DFT results

r²SCAN gives Li2YLuSeS3 [Pm] an enthalpy of formation of -2.08 eV per atom.
MACE-MPA-0 (machine-learned potential) gives CdSnO2 [No. 122] an enthalpy of formation of -1.11 eV per atom.
SCAN+rVV10 predicts that Cd5SnS4Se2 [P-3m1] (remark: doubtful: it includes the strain energy of another functional's geometry) has an enthalpy of formation of -0.62 eV per atom.
r²SCAN predicts that Cs2MgPbS4 [I-42m] has an enthalpy of formation of -1.09 eV per atom.
r²SCAN gives VMn2Al [No. 225] (remark: doubtful) an enthalpy of formation of -0.38 eV per atom.
optB88-vdW gives SnPbSeTe [Pmn21] an enthalpy of formation of -0.42 eV per atom.
SCAN+rVV10 predicts that CuGa2AsSe2 [No. 119] (remark: doubtful: it includes the strain energy of another functional's geometry) has an enthalpy of formation of -0.44 eV per atom.
LDA gives AuCd2AlSe4 [No. 121] an enthalpy of formation of -0.49 eV per atom.
LDA predicts that Ir2CrGaO8 [No. 71] (remark: doubtful: it includes the strain energy of another functional's geometry) has an enthalpy of formation of -1.65 eV per atom.
rVV10 predicts that MgZnC2N4 [No. 166] (1 + 1 superlattice) (remark: doubtful: it includes the strain energy of another functional's geometry) has an enthalpy of formation of -0.43 eV per atom.
optB88-vdW gives Fe5Pb [No. 164] an enthalpy of formation of 0.25 eV per atom.
PET-MAD-S 1.6 (machine-learned potential) gives MoTa2W3 [P4/mmm] an enthalpy of formation of -0.06 eV per atom.
SevenNet-0 (machine-learned potential) predicts that CdSiF6 [No. 148] has an enthalpy of formation of -2.78 eV per atom.
r²SCAN+D3(BJ) gives Sn2SSe3 [No. 12] an enthalpy of formation of -0.48 eV per atom.
GGA-PBEsol gives Na2PbS2 [No. 164] an enthalpy of formation of -0.84 eV per atom.
SevenNet-l3i5 (machine-learned potential) gives omeiite (OsAs2) [No. 58] an enthalpy of formation of -0.23 eV per atom.
GGA-PBEsol predicts that HfSnTe4 [I-4] has an enthalpy of formation of -0.19 eV per atom.
RPA@r²SCAN predicts that CsRbPtH2 [No. 160] has an enthalpy of formation of -0.33 eV per atom.
r²SCAN predicts that Sc2SnSe4 [Fd-3m] has an enthalpy of formation of -1.46 eV per atom.
PET-OMat-S (machine-learned potential) gives CsRbH2Br4 [No. 97] an enthalpy of formation of -1.17 eV per atom.
r²SCAN predicts that SiGe7 [No. 146] has an enthalpy of formation of 0.18 eV per atom.
r²SCAN gives CsSbSe2 [No. 160] an enthalpy of formation of -0.75 eV per atom.
rVV10 predicts that Pt2SSe3 [No. 164] has an enthalpy of formation of -0.38 eV per atom.
r²SCAN+D3(BJ) gives Sn2S3Se [No. 31] an enthalpy of formation of -0.55 eV per atom.